First-principles data

formula  case  method  remark  Ru–C distance in the transition state, breaking bond [Å]  net atomic Bader charges summed over the adsorbate in the transition state [e]  change in forward activation energy on including zero-point energy [eV]
reaction Ru(Me-amd)2(CO)2* → Ru(Me-amd)2(CO)* + CO* on Ru(10-15) precovered with 5.9 CH3 per nm²  1.69 nm² cell, Me-amd: N,N'-dimethylacetamidinate  rev-vdW-DF2  the saddle has no imaginary mode on a rigid slab; the layer rearranges into a higher form than its reference, and a lower one may exist; the search may have missed a lower arrangement of the layer  2.98  -1.20  -0.03